{"compound": "BaIrSnGe(100)", "space_group": "P4/nmm, no. 129", "system": "10.5 Å film", "method": "DFT-PBEsol", "density of states within about 0.2 eV of the Fermi energy [states/eV per atom]": 0.484}
{"compound": "L21 YPd2Sn(110)", "system": "4.7 Å film", "method": "DFT-PBEsol", "electron work function [eV]": 3.4}